Simulation summary

Calculations on the gas-phase dissociative electron attachment e⁻ + ZnCl(dmp) → Zn(dmp)⁻ (rearranged) + Cl (dmp: 3-dimethylaminopropyl) with r²SCAN-D4//ωB97X-D3(BJ) (remark: not checked against measurements) yield a minimum energy thermochemically required for the reaction at 0 K of 4.45 eV. With TASK, we obtain for an O vacancy with added N near the interface of amorphous SiO2 on amorphous InGaZnO4 (model 2) (1.3 Å into the amorphous InGaZnO4 from interface 2) (remark: one site in one model; the glass itself may hold the carrier; includes a wider rearrangement of the stack; the same calculation in HSE06 missed its lab check) a defect level (+3/+2) above E<sub>V</sub> of a-InGaZnO<sub>4</sub> of 0.96 eV. Calculations on In-doped monoclinic Hf<sub>0.5</sub>Zr<sub>0.5</sub>O<sub>2</sub> (P21/c) with In on 12.5% of cation sites and charge-compensating vacancies on 3.12% of O sites (unstressed, disorder represented by a single Hf<sub>14</sub>Zr<sub>14</sub>In<sub>4</sub>O<sub>62</sub> quasirandom cell) with DFT-LDA (remark: not checked against measurements) yield an average ion-clamped dielectric constant ε<sub>∞</sub> of 5.02. With B2GP-PLYP-D3(BJ)//ωB97X-D3(BJ), we obtain for the gas-phase dissociation Ta(NtBu)(NEt2)3 → Ta(NEt2)3 + NtBu (remark: not checked against measurements) a bond cleavage energy at 0 K of 6.53 eV. Calculations on the gas-phase dissociative electron attachment e⁻ + In(allyl)Me2 → In(allyl)Me + CH3⁻ with r²SCAN-D4//ωB97X-D3(BJ) (remark: not checked against measurements) yield a minimum energy thermochemically required for the reaction at 0 K of 2.48 eV. With RPBE//rev-vdW-DF2, we obtain for the decomposition SiHCl<sub>3</sub>* → SiHCl<sub>2</sub>* + Cl* over MnP-structured RhSi (011), Si termination, axes b < a < c (remark: the path may rise further; only an estimate, as no saddle converged) a saddle-point energy with respect to the gaseous reactant of 0.51 eV. Calculations on gaseous LuH3 (name: lutetium trihydride) with PBE0-D3(BJ)//ωB97X-D3(BJ) (remark: not checked against measurements) yield a vertical IE of 9.37 eV, an adiabatic ionisation energy to the rearranged cation of 7.51 eV, a vertical electron affinity (VEA) of 0.54 eV, an adiabatic electron affinity of 0.90 eV and a VDE (anion) of 1.01 eV. Calculations on an isolated pair of neutral Mo and Ba atoms (lowest electronic state found, classical scattering by the repulsive part of the potential, Ba striking Mo at rest, by laboratory energy) with scalar-relativistic r²SCAN (remark: not checked against measurements) yield a nuclear stopping cross-section S<sub>n</sub>(E) at E = 243 eV of 645 eV Å², a nuclear stopping cross-section S<sub>n</sub>(E) at E = 729 eV of 1250 eV Å², a nuclear stopping cross-section S<sub>n</sub>(E) at E = 2431 eV of 2300 eV Å² and a nuclear stopping cross-section S<sub>n</sub>(E) at E = 7294 eV of 3740 eV Å². Calculations on V_O near the a-HfO<sub>2</sub>/a-InGa<sub>3</sub>Zn<sub>2</sub>O<sub>8</sub> interface (2.5 Å from interface 1 in a-InGa<sub>3</sub>Zn<sub>2</sub>O<sub>8</sub>, coordinated by 2 Ga and 1 In) with hybrid DFT (HSE06) (remark: one site in one model; one charge is only metastable; the glass itself may hold the carrier; includes a wider rearrangement of the stack; not converged with the cell's size; a lower structure may be missing; this method missed its lab check) yield a defect level (+2/+1) above E<sub>V</sub> of a-InGa<sub>3</sub>Zn<sub>2</sub>O<sub>8</sub> of 3.24 eV, an E<sub>CBM</sub>(a-InGa<sub>3</sub>Zn<sub>2</sub>O<sub>8</sub>) − ε(+2/+1) of -0.38 eV, a defect level (+2/+1) above E<sub>V</sub> of a-HfO<sub>2</sub> of 2.75 eV and an E<sub>CBM</sub>(a-HfO<sub>2</sub>) − ε(+2/+1) of 2.80 eV. With transition-state theory on optB88-vdW//r²SCAN+rVV10, we obtain for the reaction Ru(EtCp)2 → C14H17Ru* + H* (by C-H scission; Ru(EtCp)2 = bis(ethylcyclopentadienyl)ruthenium) at a full inhibitor layer of iodoethane (bound by EtI → C2H5* + I*; 2.7 per nm²), less one molecule per cell, on clean copper (111) surface (at a gas pressure of 10 Pa, in a 1.48 nm² simulation cell) (remark: not checked against measurements; an unconfirmed saddle; assumes that the H is carried off; with estimated vibrations) a log10(r<sub>net</sub> / s⁻¹) per site at 150 °C, competing reactions neglected of 1.0, a log10(r<sub>net</sub> / s⁻¹) per site at 250 °C, competing reactions neglected of 0.8 and a log10(r<sub>net</sub> / s⁻¹) per site at 350 °C, competing reactions neglected of 0.6. With rev-vdW-DF2, we obtain for an adlayer of CoCp on Co/Si-terminated CoSi(100) (simulation cell of 1.56 nm² in the surface plane) (remark: the program warned about an electronic state) a work function of the adsorbate-covered surface at 1.3 per nm² of 4.22 eV, an average Bader charge per adsorbate at a coverage of 1.3 nm⁻² of -0.23 e, a work function of the adsorbate-covered surface at 4.5 per nm² of 4.32 eV and an average Bader charge per adsorbate at a coverage of 4.5 nm⁻² of -0.27 e. Calculations on the reaction MoO2(acac)2* + O* → MoO2(acac)* + CH3C(O)2CHC(CH3)O* on Mo(321) (acac: acetylacetonate) with r²SCAN+rVV10//rev-vdW-DF2 (remark: this method puts whole depositions too far uphill) yield a reaction energy with each species adsorbed separately of -1.16 eV. Calculations on a freestanding ZrO<sub>2</sub> membrane with (-111) faces and 8 cation layers, derived from the monoclinic P21/c polymorph (clean surface) with r²SCAN+rVV10 (remark: not checked against measurements) yield an interlayer spacing between cation layers 1 and 2 (numbered from the surface, averaged over both faces) of 3.175 angstrom, an interlayer spacing between cation layers 2 and 3 (numbered from the surface, averaged over both faces) of 3.164 angstrom, an interlayer spacing between cation layers 3 and 4 (numbered from the surface, averaged over both faces) of 3.165 angstrom and an interlayer spacing between cation layers 4 and 5 (numbered from the surface, averaged over both faces) of 3.164 angstrom. Calculations on an isolated [0001] nanowire with a diameter of 0.48 nm, made of vanadium disilicide (VSi<sub>2</sub>) [P6<sub>2</sub>22, no. 180] (9 atoms per unit cell, composition V<sub>3</sub>Si<sub>6</sub>, T = 300 K, transport along the wire axis) with RPBE on rescaled r²SCAN geometries (remark: not checked against measurements; partly reconstructed from the ideal cut; functionals differ widely on its moments) yield a ballistic conductance G<sub>b</sub> of 1.00 G₀, a Sharvin conductance per unit area of 0.427 ×10¹⁵ S/m², a specific ballistic conductance (G/A) divided by its bulk value of 1.03, a bulk-normalized conductivity (CRTA, same τ as bulk) of 0.778 and a majority-spin fraction of the ballistic conductance of 50 %. Calculations on a neutral F atom interacting with a neutral Ar atom in vacuum (lab energies for Ar on stationary F, classical scattering off the repulsive wall of the lowest electronic state found) with scalar-relativistic r²SCAN (remark: not checked against measurements) yield a nuclear stopping cross-section S<sub>n</sub>(E) at E = 310 eV of 293 eV Å², a nuclear stopping cross-section S<sub>n</sub>(E) at E = 931 eV of 514 eV Å², a nuclear stopping cross-section S<sub>n</sub>(E) at E = 3103 eV of 780 eV Å² and a nuclear stopping cross-section S<sub>n</sub>(E) at E = 9308 eV of 928 eV Å². With LAK on r²SCAN geometries, we obtain for an H atom (neighbours Zn at 1.66 Å (which has 3 O), Ga at 1.71 Å (3 O); nearest O at 2.71 and 2.80 Å) at an O vacancy holding one H (charge -1; as H on metal; the missing O was bonded to 1 Ga and 2 Zn; nearest metals Ga at 1.8 Å, Zn at 2.1 Å, In at 2.5 Å, Zn at 3.0 Å and Zn at 3.4 Å) in non-crystalline InGaZnO<sub>4</sub> (remark: such values missed their lab check, which had only other elements; a learned potential made the glass; metals trap two of the electrons, and in HSE06 such forms are almost never as stable as charge +1; includes a lasting rearrangement of the glass) a ²H QCC (C_Q) of 0.071 MHz and an asymmetry parameter of the nuclear quadrupole interaction of 0.33.